Simulation summary

r2SCAN run on Ca₂SiB₇ in #26 finished: magnetic moment = 0.0 μB/atom
r²SCAN+rVV10 run on alpha-Cu(IO₃)₂ (remark: the magnetic order is undecided) finished: largest local moment = 0.70 Bohr magnetons, magnetic polarization J = 0.09 T, energy change from FM to the most stable non-FM ordering = 0.0 meV per magnetic atom